ordered Hf0.5Zr0.5O2 (Pc), complex formed by aluminum at the zirconium position and fluorine at the oxygen position, ordered alloy, lowest-energy configuration for each charge state by DD-r2SCAN (remark: not checked against measurements) → lowest eigenvalue of the elastic dipole tensor in charge state -2, with the Fermi level at the VBM (positive for lattice expansion) -2.9 eV, elastic dipole P_mid (intermediate eigenvalue, positive for outward expansion of the crystal), charge -2, EF = VBM 3.8 eV, maximum eigenvalue of the elastic dipole tensor Pij for q = -2 and EF = E_VBM (positive = expansive) 9.6 eV
4H-SiC (P63mc), complex formed by boron at the silicon position and vanadium at the silicon position, most stable configuration of each charge state by r²SCAN (remark: not checked against measurements) → lowest principal elastic dipole moment at charge 0 (positive sign: defect expands the lattice) -7.7 eV, median of the three elastic dipole tensor eigenvalues for the defect with charge 0 (positive when the crystal tends to expand) -6.1 eV, largest principal value of the elastic dipole tensor in charge state 0 (positive for lattice expansion) -5.0 eV
monoclinic HfO2 (P21/c), complex formed by magnesium at the hafnium position and sulfur at the oxygen position, most stable configuration of each charge state by r²SCAN (remark: not checked against measurements) → lowest principal elastic dipole moment at charge 0 (positive sign: defect expands the lattice) 2.1 eV, median of the three elastic dipole tensor eigenvalues for the defect with charge 0 (positive when the crystal tends to expand) 8.3 eV, largest principal value of the elastic dipole tensor in charge state 0 (positive for lattice expansion) 19.9 eV